* Ca3Sc2TaN6 (space group C2/m): r2SCAN meta-GGA shear modulus 112 GPa, Young's modulus 275 GPa, Poisson ratio 0.23, density 5.20 g/cm³, hydrostatic bulk modulus 169 GPa, universal anisotropy index 0.05